First-principles data

r2SCAN run on tetragonal HgThV2O8 [I-4m2] finished: nearest neighbours (V–O) = 1.71 Å, nearest neighbours (Th–O) = 2.33 Å, nearest neighbours (Hg–O) = 2.37 Å
r2SCAN run on tetragonal Ti5PtSb2 [I4/mcm] finished: nearest neighbours (Pt–Pt) = 2.63 Å, nearest neighbours (Ti–Ti) = 2.63 Å, nearest neighbours (Ti–Pt) = 2.73 Å, nearest neighbours (Ti–Sb) = 2.74 Å
r2SCAN run on rhombohedral GeNb2O6 [R3] finished: nearest neighbours (Nb–O) = 1.80 Å, nearest neighbours (Ge–O) = 2.00 Å
r2SCAN run on monoclinic Ti3InN [C2/m] finished: nearest neighbours (Ti–N) = 2.06 Å, nearest neighbours (Ti–In) = 2.87 Å
r2SCAN run on full-Heusler YPd2Sb finished: nearest neighbours (Pd–Sb) = 2.93 Å, nearest neighbours (Y–Pd) = 2.93 Å
r2SCAN run on trigonal EuSiTeO6 [P312] finished: nearest neighbours (Si–O) = 1.80 Å, nearest neighbours (Te–O) = 1.95 Å, nearest neighbours (Eu–O) = 2.50 Å
r2SCAN run on tetragonal Ba2Cu4InGe3 [P-4m2] finished: nearest neighbours (Cu–Ge) = 2.53 Å, nearest neighbours (Cu–In) = 2.65 Å, nearest neighbours (Ba–Cu) = 3.36 Å
r2SCAN run on tetragonal Sr2Zn5Ge3 [P4mm] finished: nearest neighbours (Zn–Ge) = 2.54 Å, nearest neighbours (Ge–Ge) = 2.56 Å, nearest neighbours (Zn–Zn) = 2.56 Å, nearest neighbours (Sr–Ge) = 3.26 Å
r2SCAN run on orthorhombic RaNpO3 [Imma] finished: nearest neighbours (Np–O) = 2.25 Å, nearest neighbours (Ra–O) = 2.83 Å
r2SCAN run on monoclinic EuSc3S6 [P21/m] finished: nearest neighbours (Sc–S) = 2.52 Å, nearest neighbours (Eu–S) = 2.84 Å
r2SCAN run on orthorhombic Sr2Pt5Zn5 [Pmmm] finished: nearest neighbours (Pt–Zn) = 2.56 Å, nearest neighbours (Pt–Pt) = 2.73 Å, nearest neighbours (Sr–Pt) = 3.07 Å
r2SCAN+rVV10 run on orthorhombic Ba4PbBr10 [Immm] finished: nearest neighbours (Pb–Br) = 3.18 Å, nearest neighbours (Ba–Br) = 3.29 Å
r2SCAN run on monoclinic Y4CoSe2S [P2/m] finished: nearest neighbours (Y–Co) = 2.64 Å, nearest neighbours (Y–S) = 2.82 Å, nearest neighbours (Y–Se) = 2.90 Å
r2SCAN run on tetragonal Ti5SnSb2 [I4/mcm] finished: nearest neighbours (Sn–Sn) = 2.71 Å, nearest neighbours (Ti–Ti) = 2.71 Å, nearest neighbours (Ti–Sb) = 2.77 Å
r2SCAN+rVV10 run on triclinic C9H14O4S [P-1] finished: nearest neighbours (C–H) = 1.08 Å, nearest neighbours (C–O) = 1.21 Å, nearest neighbours (O–S) = 1.43 Å, nearest neighbours (C–C) = 1.47 Å
r2SCAN+rVV10 run on CsLiSnCl6 [P312] finished: nearest neighbours (Sn–Cl) = 2.45 Å, nearest neighbours (Li–Cl) = 2.54 Å, nearest neighbours (Cs–Cl) = 3.42 Å